First-principles data

When hexagonal La2O3 (01-11) (outermost layer O, subsurface La, from the bulk band edges) is calculated with DFT-HSE06, the IP is 5.91 eV. When hexagonal ErCuGe (0001) (P6_3mc) (outermost layer a half-occupied layer of Er, subsurface Cu and, on the other side, outermost layer a half-occupied layer of Er, subsurface Ge) is calculated with DFT-r2SCAN, the averaged surface energy E_surf is 1.72 J/m2 and the average tensile surface stress (τ_11 + τ_22)/2 is 1.2 N/m. We ran r2SCAN+U on the (100) facet of triclinic Ni3Mo2O8(SeO3) (P-1) (outermost layer O, subsurface Ni, O, O and MoO) and found that its theoretical forbidden gap width at the crystal surface is 2.50 eV. When orthorhombic Ti3SiO (130) (Cmcm) (outermost layer Si, subsurface Ti) is calculated with DFT-r2SCAN, the workfunction is 3.89 eV.